Calculated properties

With hybrid DFT (HSE06), we obtain for the point defect Ni_Ti in rutile TiO2 [No. 136] (charge +2, spin 1, about Cs symmetry, nucleus: O with 3 Ti at 1.93 to 2.04 Å, 2.75 Å from the atom with the most spin) (remark: a lower, rearranged state exists; the ground state is unsure) a ¹⁷O A_iso of -4.79 MHz, an anisotropic part b of the ¹⁷O hyperfine interaction (A∥ = a_iso + 2b) of 2.20 MHz, a nuclear quadrupole coupling constant of ¹⁷O of -1.72 MHz, a quadrupolar asymmetry parameter η_Q of 0.89, a local spin population from Voronoi analysis of 0.045 electrons and a net s-electron spin within the atom's projector augmented-wave sphere of 0.002 electrons.

Calculations on the (N_O + Ca_Y) complex in cubic Y2O3 [No. 206] (charge +1, spin 1/2, on the Y site with 6 O at a mean 2.28 Å, about C1 symmetry, nucleus: O with 1 N at 1.39 Å, 1 Ca at 2.32 Å and 2 Y at 2.44 to 2.52 Å, 1.39 Å from the atom with the most spin) with hybrid DFT (HSE06) yield a ¹⁷O A_iso of -21.3 MHz, an anisotropic part b of the ¹⁷O hyperfine interaction (A∥ = a_iso + 2b) of -36.9 MHz, a nuclear quadrupole coupling constant of ¹⁷O of -11.4 MHz, a quadrupolar asymmetry parameter η_Q of 0.63, a local spin population from Voronoi analysis of 0.206 electrons and a net s-electron spin within the atom's projector augmented-wave sphere of 0.004 electrons.

With r²SCAN on HSE06 geometries, we obtain for the (v_O + Si_Hf) complex in HfO2 [No. 29] (charge -1, spin 1/2, on the O site with 3 Hf at a mean 2.10 Å, about C1 symmetry, nucleus: O with 3 Hf at 2.08 to 2.12 Å, 2.73 Å from the atom with the most spin) (remark: the electron may be partly the host's own; in a test radical the isotropic part was over 25% off the all-electron value) a ¹⁷O A_iso of -31.6 MHz and an anisotropic part b of the ¹⁷O hyperfine interaction (A∥ = a_iso + 2b) of -3.65 MHz.

With PBEsol on HSE06 geometries, we obtain for the (Li_Ga + Fe_Ga) complex in beta-Ga2O3 [No. 12] (charge -2, spin 5/2, on the Ga site with 6 O at a mean 2.00 Å and the Ga site with 6 O at a mean 2.00 Å, about C1 symmetry, nucleus: O with 2 Ga at 1.81 to 1.93 Å, 1 Fe at 2.01 Å and 1 Li at 2.28 Å, 2.01 Å from the atom with the most spin) a ¹⁷O A_iso of -13.5 MHz, an anisotropic part b of the ¹⁷O hyperfine interaction (A∥ = a_iso + 2b) of -2.46 MHz, a nuclear quadrupole coupling constant of ¹⁷O of 4.15 MHz and a local spin population from Voronoi analysis of 0.132 electrons.

Calculations on a vanadium-for-Zr substitution in baddeleyite (ZrO2) (charge 0, spin 1/2, about C1 symmetry, nucleus: O with 3 Zr at 2.14 to 2.34 Å and 1 V at 2.23 Å, 2.23 Å from the atom with the most spin) with PBEsol on HSE06 geometries yield a ¹⁷O A_iso of 2.90 MHz, an anisotropic part b of the ¹⁷O hyperfine interaction (A∥ = a_iso + 2b) of -2.03 MHz, a nuclear quadrupole coupling constant of ¹⁷O of -1.52 MHz and a local spin population from Voronoi analysis of 0.006 electrons.

Calculations on Ag on Al's site in α-Al2O3 [R-3c] (charge 0, spin 1, about C3 symmetry, nucleus: O with 4 Al at 1.85 to 1.97 Å, 4.73 Å from the atom with the most spin, mean of 3 alike) with DD-PBE0 on HSE06 geometries yield a ¹⁷O A_iso of -1.54 MHz, an anisotropic part b of the ¹⁷O hyperfine interaction (A∥ = a_iso + 2b) of -0.95 MHz, a nuclear quadrupole coupling constant of ¹⁷O of 2.53 MHz and a local spin population from Voronoi analysis of 0.010 electrons.

With DD-PBE0 on HSE06 geometries, we obtain for the (Y_Hf + N_O) complex in HfSiO4 [No. 141] (charge 0, spin 1, about Cs symmetry, nucleus: O with 1 Si at 1.62 Å, 1 Hf at 2.18 Å and 1 Y at 2.25 Å, 2.67 Å from the atom with the most spin) a ¹⁷O A_iso of -4.68 MHz, an anisotropic part b of the ¹⁷O hyperfine interaction (A∥ = a_iso + 2b) of -1.53 MHz, a nuclear quadrupole coupling constant of ¹⁷O of -3.04 MHz and a local spin population from Voronoi analysis of 0.018 electrons.

Calculations on the (La_Zr + Ga_Hf) complex in HfZrO4 [No. 7] (polar orthorhombic phase, Hf and Zr in alternate (001) planes, charge -1, spin 1/2, about C1 symmetry, nucleus: O with 1 Ga at 1.93 Å, 1 Zr at 2.10 Å, 1 O at 2.13 Å and 1 La at 2.43 Å, 2.13 Å from the atom with the most spin) with DD-PBE0 on HSE06 geometries (remark: this charge is never the stable one) yield a ¹⁷O A_iso of -54.8 MHz, an anisotropic part b of the ¹⁷O hyperfine interaction (A∥ = a_iso + 2b) of -71.2 MHz and a local spin population from Voronoi analysis of 0.440 electrons.

Calculations on the (N_O + Al_Ge) complex in α-quartz GeO2 [No. 152] (charge 0, spin 1, about C1 symmetry, nucleus: O with 2 Ge at 1.75 Å, 3.18 Å from the atom with the most spin) with r²SCAN on HSE06 geometries (remark: in a test radical the isotropic part was over 25% off the all-electron value) yield a ¹⁷O A_iso of -3.19 MHz and an anisotropic part b of the ¹⁷O hyperfine interaction (A∥ = a_iso + 2b) of -1.13 MHz.

With DD-PBE0 on HSE06 geometries, we obtain for the point defect Cd_Mg in MgO (charge +1, spin 1/2, about D2h symmetry, nucleus: O with 5 Mg at 2.12 to 2.16 Å and 1 Cd at 2.14 Å, with the most spin, mean of 2 alike) a ¹⁷O A_iso of -31.8 MHz, an anisotropic part b of the ¹⁷O hyperfine interaction (A∥ = a_iso + 2b) of -39.5 MHz, a nuclear quadrupole coupling constant of ¹⁷O of -6.09 MHz and a local spin population from Voronoi analysis of 0.236 electrons.

With PBEsol on HSE06 geometries, we obtain for the (Zn_Sn + Zn_Sn) complex in rutile SnO2 (charge -3, spin 1/2, about Cs symmetry, nucleus: O with 1 Sn at 2.10 Å and 2 Zn at 2.15 to 2.21 Å, with the most spin) (remark: a mean over unlike nuclei or directions; another electronic state than HSE06's) a ¹⁷O A_iso of -23.1 MHz, an anisotropic part b of the ¹⁷O hyperfine interaction (A∥ = a_iso + 2b) of -32.2 MHz, a nuclear quadrupole coupling constant of ¹⁷O of 0.61 MHz and a local spin population from Voronoi analysis of 0.619 electrons.